Task: estimate the PET-MAD-S 1.6 (machine-learned potential) result for Li2SrCaAs2 (P-3m1, no. 164) (remark: without LO-TO splitting).
Answer: highest phonon wavenumber at q = 0 (without LO–TO splitting) 410 1/cm

Q: What does PET-OMAD-S (machine-learned potential) give for Si3C2 (Cm, no. 8) (remark: without LO-TO splitting)?
A: The highest phonon wavenumber at q = 0 (without LO–TO splitting) is 975 1/cm.

Q: What does GGA-PBEsol give for Al5P4As (Imm2) (at 8 GPa) (remark: without LO-TO splitting)?
A: The highest phonon wavenumber at q = 0 (without LO–TO splitting) is 487 1/cm.

Q: What does r²SCAN give for double perovskite Ba2ScSbO6 (biaxially strained by +2.25% in the (001) plane, cell otherwise fixed) (remark: without LO-TO splitting)?
A: The highest phonon wavenumber at q = 0 (without LO–TO splitting) is 703 1/cm.

Q: What does PET-OMAD-S (machine-learned potential) give for MgSc2Al (Fm-3m, no. 225) (remark: without LO-TO splitting)?
A: The highest phonon wavenumber at q = 0 (without LO–TO splitting) is 282 1/cm.

Task: estimate the PET-OMat-S (machine-learned potential) result for Cd5SeTe4 (R3m, no. 160) ((0001)-plane biaxial strain: -2%) (remark: without LO-TO splitting).
Answer: highest phonon wavenumber at q = 0 (without LO–TO splitting) 176 1/cm

Q: What does GGA-PBEsol give for InGa4P2Bi3 (R3m) (remark: without LO-TO splitting)?
A: The highest phonon wavenumber at q = 0 (without LO–TO splitting) is 327 1/cm.

Q: What does MACE-MPA-0 (machine-learned potential) give for PdAu2Zn2 (R-3m, no. 166) ((0001)-plane biaxial strain: -1.5%) (remark: without LO-TO splitting)?
A: The highest phonon wavenumber at q = 0 (without LO–TO splitting) is 168 1/cm.

Task: estimate the GGA-PBEsol result for MgHfZrZn (P4mm) (remark: without LO-TO splitting).
Answer: highest phonon wavenumber at q = 0 (without LO–TO splitting) 234 1/cm

Task: estimate the GGA-PBEsol result for LiMgP (R-3m, no. 166) (remark: without LO-TO splitting).
Answer: highest phonon wavenumber at q = 0 (without LO–TO splitting) 373 1/cm

Q: What does r²SCAN give for Fr2AuCl5 (P4/mmm, no. 123) (remark: doubtful: it relaxed to a cell whose proportions differ from the given one's by over 8%; without LO-TO splitting)?
A: The highest phonon wavenumber at q = 0 (without LO–TO splitting) is 321 1/cm.

Q: What does PET-OMat-S (machine-learned potential) give for Mg3Mn3Se4Te2 (P3m1, no. 156) (remark: not the ground state; without LO-TO splitting)?
A: The highest phonon wavenumber at q = 0 (without LO–TO splitting) is 284 1/cm.

Task: estimate the PET-MAD-S 1.6+D3(BJ) (machine-learned potential) result for CaZnP (C2/m, no. 12) ([010] axis strained uniaxially by +3%) (remark: without LO-TO splitting).
Answer: highest phonon wavenumber at q = 0 (without LO–TO splitting) 283 1/cm

Task: estimate the HSE result for Al6Si5 (R-3c, no. 167) (remark: without LO-TO splitting).
Answer: highest phonon wavenumber at q = 0 (without LO–TO splitting) 440 1/cm

Q: What does PET-MAD-S 1.6 (machine-learned potential) give for Sn2Cd3S2Te3 (C2/m) (on the lattice of Sn2Ge3S2Te3) (remark: without LO-TO splitting)?
A: The highest phonon wavenumber at q = 0 (without LO–TO splitting) is 244 1/cm.

Q: What does MACE-MPA-0+D3(BJ) (machine-learned potential) give for Be2Mg2OTe3 (P-4m2, no. 115) (remark: without LO-TO splitting)?
A: The highest phonon wavenumber at q = 0 (without LO–TO splitting) is 465 1/cm.